DFT results

DFT (r2SCAN) run on non-crystalline InGaZnO4, O atom (bonded to 1 In, 1 Ga and 1 Zn; 2.73 Å from the defect) at an O vacancy holding two H (charge +2; as one H on metal and a hydroxyl; the missing O was bonded to 1 In, 1 Ga and 1 Zn; nearest metals Zn at 1.9 Å, Ga at 2.0 Å, In at 2.5 Å, Ga at 2.7 Å and Ga at 3.1 Å) (remark: such values missed their lab check; a learned potential made the glass) finished: C_Q (e²qQ/h) of ¹⁷O = 4.51 MHz, quadrupole asymmetry parameter η = 0.77
HISS run on α-quartz silicon(IV) oxide, vacancy–phosphorus complex (VO–PSi), total spin moment of 0 μB in the +3 charge state and 1 μB in the +2 charge state, with a metastable structure in the +2 charge state (remark: it has rearranged away from the named sites; the pair isn't bound at some charges; an unsure charge correction) finished: mass-weighted atomic displacement between the relaxed +3 and +2 charge states = 3.45 amu^½ Å, maximum ionic displacement between the +3 and +2 charge states = 0.41 angstrom